Calculated properties

lithium orthozirconate (Li₄ZrO₄) (Cmcm) by GGA-PBEsol => cell volume per atom 10.6 Å3/atom
AgNaNb₂O₆ (R3) by SCAN (remark: doubtful: the result may have an error that comes from the set-up or the analysis) => average electron effective mass 1.27 mₑ
F₃La₂Lu₂N₃ (Pm), -1% biaxial strain in the (001) plane by GGA-PBEsol => hole effective mass (harmonic mean over directions) 1.119 mₑ, strain energy 1.840 meV per atom, direction-averaged in-plane stress σip (positive for tension) -1.724 GPa
CuAu-ordered Ga2AsSb (P-4m2), -1% uniaxial strain along [001] by GGA-PBE => calculated band gap Eg 0.00 eV; vs experiment: unstrained GaAs0.5Sb0.5 (alloy, F-43m): band gap 0.81 eV
Ca₃Se₄Sn (Pmmm) by GGA-PBEsol (remark: without LO-TO splitting) => maximum zone-center phonon frequency (no LO-TO splitting) 217 cm-1
PtSe (Fm3̄m) by GGA-PBEsol => c44 10.46 GPa, polycrystalline Poisson's ratio ν (Hill average) 0.401
scandium orthotantalate (ScTaO₄) (I4̄m2), +1.5% uniaxial strain along [100] by r²SCAN => cell volume per atom 13.3 Å3/atom
B₆N₅P (Cm) by GFN1-xTB (tight binding) => calculated minimum direct energy gap 4.220 eV